First-principles data

Formula, Space group, Case, Functional, Remark, Result
TiSi2, Cmcm, 0.2 at.% Ti-rich, PBEsol + dilute-defect thermodynamics, the same calculation in r2SCAN missed its lab check on diffusion in compounds, "effective activation energy at 300 °C of diffusion by the Si vacancy, formation plus migration (along a) 0.97 eV; effective activation energy at 300 °C of diffusion by the Si interstitial, formation plus migration (along a) 5.98 eV"
TiSi, Pnma, 0.2 at.% Ti-rich, RPBE + dilute-defect thermodynamics, the same calculation in r2SCAN missed its lab check on diffusion in compounds, "effective activation energy at 300 °C of diffusion by the Si vacancy, formation plus migration (along a) 3.21 eV; effective activation energy at 300 °C of diffusion by the Ti vacancy, formation plus migration (along a) 6.89 eV; effective activation energy at 300 °C of diffusion by the divacancy, formation plus migration (along a) 5.21 eV; effective activation energy at 300 °C of diffusion by the Si interstitial, formation plus migration (along a) 6.16 eV"
NiSi, Pnma, 0.2 at.% Ni-rich, RPBE + dilute-defect thermodynamics, the same calculation in r2SCAN missed its lab check on diffusion in compounds, "effective activation energy at 300 °C of diffusion by the Si vacancy, formation plus migration (along b) 1.37 eV; effective activation energy at 300 °C of diffusion by the Ni antisite-vacancy pair, formation plus migration (along b) 1.14 eV; effective activation energy at 300 °C of diffusion by the divacancy, formation plus migration (along b) 2.95 eV; effective activation energy at 300 °C of diffusion by the Ni interstitial, formation plus migration (along b) 2.26 eV; effective activation energy at 300 °C of diffusion by the Si interstitial, formation plus migration (along b) 4.41 eV"
TaSi2, P6222, 0.2 at.% excess Ta, r2SCAN + dilute-defect thermodynamics, this method missed its lab check on diffusion in compounds, "effective activation energy at 300 °C of diffusion by the Si vacancy, formation plus migration (along c) 1.92 eV; effective activation energy at 300 °C of diffusion by the Ta antisite-vacancy pair, formation plus migration (along c) 1.68 eV; effective activation energy at 300 °C of diffusion by the Si interstitial, formation plus migration (along c) 5.65 eV"
Pd2Si, P-62m, 0.2 at.% Si-rich, PBEsol + dilute-defect thermodynamics, "the same calculation in r2SCAN missed its lab check on diffusion in compounds; a lower path may exist; the crystal distorts easily, so it may depend on the cell", "effective activation energy at 300 °C of diffusion by the Si vacancy, formation plus migration (in the basal plane) 4.59 eV; effective activation energy at 300 °C of diffusion by the Si antisite-vacancy pair, formation plus migration (in the basal plane) 2.57 eV; effective activation energy at 300 °C of diffusion by the Si interstitial, formation plus migration (in the basal plane) 3.35 eV"